Calculated properties

Ni-Cu compound NiCu2 in P-3m1, (10-10) surface plane, 10.8 Å thick film
functional: MACE-MPA-0 (machine-learned potential)
E_surf: 1.78 J/m2

NiAuIn4 in P4/mmm, (101) surface, 7.3 Å film
functional: r2SCAN+rVV10
density of states N(E) averaged over approximately EF ± 0.2 eV: 0.487 states/eV per atom

Ag3 P1 S3 in R3c
functional: LDA
electron effective mass: 0.44 mₑ

Pt-Ni-Ga compound Pt4Ni4Ga in I4/mmm
functional: GAM
net magnetic moment μ: 0.35 μB/atom

Chevrel-phase Mo3S4, F incorporated on the S sublattice (4-fold site), substituted fraction x = 1/16
functional: LDA
remark: doubtful: it includes the strain energy of another functional's geometry
substitution energy: -0.57 eV

zirconium niobium vanadium nitride ZrNb2VN4 in Imm2, (100) surface plane, 4.5 Å thick film
functional: PBEsol
E_surf: 2.73 J/m2

Cs-In compound CsIn3 in F222, neutral Cs vacancy (16-fold site), 24 atoms/cell
functional: r2SCAN+SOC
calculated gap between the highest occupied and lowest unoccupied levels: 0.000 eV

palladium bismuth phosphide Pd4BiP in Cm
functional: SCAN+rVV10
density of states N(E) averaged over approximately EF ± 0.4 eV: 0.368 states/eV per atom

Br1 Rh1 Te1, atomically thin sheet
functional: SCAN+rVV10
conduction band minimum below the vacuum level: 5.27 eV

Sc-Ru-Ir-Al compound Sc3Ru2IrAl3 in P-62m, (10-10) surface plane, 17.6 Å thick film
functional: LDA
density of states N(E) averaged over approximately EF ± 0.2 eV: 0.591 states/eV per atom

V-Zn-Ga compound VZnGa2, (100) surface slab, ~9 Å thick, outermost V replaced by Ti
functional: PBEsol
net magnetic moment μ: 0.07 μB/atom

tin tungsten molybdenum sulfide Sn2WMo2S10 in P1
functional: r2SCAN+rVV10
calculated largest energy gap near the Fermi level: 0.406 eV
calculated gap between the highest occupied and lowest unoccupied levels: 0.406 eV

Sr-Ca-Ag compound Sr2CaAg6, (10-10) surface slab, ~7 Å thick ({11-20} of the parent hexagonal lattice)
functional: PBEsol
remark: doubtful: the k-mesh, or the interpolation on it, may be too coarse
WF: 3.44 eV

Ta-Ru-Co-Zn compound TaRuCoZn in F-43m, Pt incorporated on the Ru sublattice, substituted fraction x = 1/8
functional: HSE06
substitution energy: 0.56 eV

Ta-Cr compound Ta3Cr in Fm-3m
functional: r²SCAN
volume per atom: 16.4 A^3/atom

Ge3 S1 Se1 Sn1 Te2 in P1
functional: r²SCAN
remark: doubtful: the cell and its end members may not have kept one structure
enthalpy of mixing ΔH_mix from the Pm end members SnGe3STe3 and SnGe3SSe3: -3.202 meV atom⁻¹

gallium telluride Ga7Te10 in R32, Cu incorporated on the Ga sublattice (site 2 of 3), substituted fraction x = 1/14
functional: LDA
remark: doubtful: it includes the strain energy of another functional's geometry
substitution energy: 0.60 eV

Nb-V-Ga compound NbV2Ga2 in C2/m, (001) surface plane, 14.5 Å thick film
functional: r²SCAN
remark: doubtful: the cells may be in different spin or electronic states, so their differences needn't come from the stated change
E_surf: 2.62 J/m2

scandium indium sulfide ScInS3 in Cmc21, atomically thin sheet, layer number N = 1
functional: r2SCAN+rVV10
remark: doubtful
electron effective mass: 0.80 mₑ

As1 Hg1 Sb1 Sr2(100) surface in Cmc21, 4.6 Å thick film
functional: r2SCAN+D3(BJ)
conduction band minimum below the vacuum level: 3.04 eV

As1 In5 N2 Sb2 in Cm
functional: PET-MAD-S 1.6 (machine-learned potential)
volume per atom: 24.4 A^3/atom

Ag-Sn compound Ag7Sn3 in C2/m
functional: PET-OMat-S (machine-learned potential)
volume per atom: 20.0 A^3/atom

BaCuPS4 in I-4, (100) surface, 13.5 Å film
functional: PBEsol
conduction band minimum below the vacuum level: 2.85 eV

Mg1 Pb3 S3 Se1(010) surface in Cm, 6.1 Å thick film
functional: HISS
calculated minimum direct energy gap: 1.326 eV

Cu2 Hg1 S4 Sb1 in Fmm2
functional: PBEsol
volume per atom: 21.5 A^3/atom

La-Ag-Al compound La8Ag2Al in C2/m, (010) surface plane, 7.7 Å thick film
functional: HISS
calculated band-gap energy: 0.00 eV

Sr-Ca-Au compound SrCa2Au3 in P4/mmm
functional: r2SCAN+SOC
density of states N(E) averaged over approximately EF ± 0.2 eV: 0.612 states/eV per atom

orthorhombic BeSiN2 in Pna21, (100) surface, 10.0 Å film
functional: MACE-MPA-0 (machine-learned potential)
E_surf: 2.48 J/m2

vanadium molybdenum nitride V3Mo5N8 in P-3m1
functional: LDA
density of states N(E) averaged over approximately EF ± 0.4 eV: 0.485 states/eV per atom

molybdenum(III) iodide (MoI3) in Pmmn
functional: DD-r2SCANH
calculated largest energy gap near the Fermi level: 2.720 eV
calculated gap between the highest occupied and lowest unoccupied levels: 2.720 eV
largest atomic spin magnetic moment: 2.325 μB

Mg-Sc-Ni compound Mg2Sc3Ni3 in P63/mcm, neutral Mg vacancy, 32 atoms/cell
functional: r²SCAN
average outward breathing displacement of the defect's nearest neighbours: 0.036 angstrom
maximum displacement of a host atom from its unrelaxed position: 0.216 angstrom

silver(I) phosphate (Ag3PO4) in R3c, As incorporated on the P sublattice, substituted fraction x = 1/8
functional: HSE06
remark: doubtful: it includes the strain energy of another functional's geometry
substitution energy: 3.84 eV